Q: What does optB86b-vdW give for Bi1 Mg1 Zr1 [P4/nmm]?
A: The theoretical E_gap is 0.00 eV.

Task: estimate the HSE06 result for Al2BP3 [P3m1].
Answer: theoretical E_gap 1.81 eV

Task: estimate the r²SCAN+rVV10 result for Zr2MoS6 [C2/m].
Answer: theoretical E_gap 0.00 eV

Task: estimate the optB88-vdW result for Au1 Cu1 Sn1 [I4/mmm].
Answer: theoretical E_gap 0.00 eV

Task: estimate the r²SCAN+SOC result for Na3Ca3AsSb2 [P-62m].
Answer: theoretical E_gap 1.53 eV

Q: What does HSE06 give for Cd1 F4 Rb2 [I4/mmm]?
A: The theoretical E_gap is 5.86 eV.

Q: What does HSE06 give for Fe1 Pd3 [R-3m]?
A: The theoretical E_gap is 0.00 eV.
Experimentally, Fe1 Pd3 (Pm-3m) has a band gap of 0 eV (a metal, no gap).

Task: estimate the LDA result for Al2 Nb1 Ru1 [P4/mmm].
Answer: theoretical E_gap 0.00 eV

Q: What does HSE06 give for Be7 Hg1 S5 Se3 [P3m1]?
A: The theoretical E_gap is 2.13 eV.

Task: estimate the r²SCAN-L result for NbTaV [Imma].
Answer: theoretical E_gap 0.00 eV

Q: What does HISS give for K4SeSO6 [P3m1] (-2% biaxial strain in the (0001) plane)?
A: The theoretical E_gap is 6.46 eV.

Task: estimate the SCAN+rVV10 result for Ru2 V1 Zn1 [P4/mmm].
Answer: theoretical E_gap 0.00 eV

Task: estimate the DD-RSH-CAM+SOC result for Al1 Ga1 In2 S4 [I-4].
Answer: theoretical E_gap 2.32 eV

Q: What does r²SCAN give for Ge2 N8 Pb1 Si3 [R-3m]?
A: The theoretical E_gap is 1.15 eV.

Task: estimate the HSE06@PBE result for O2 Rb1 Tl1 [R-3m].
Answer: theoretical E_gap 2.04 eV

Task: estimate the HSE06 result for Mg4 O1 Sb2 [I4/mmm].
Answer: theoretical E_gap 0.69 eV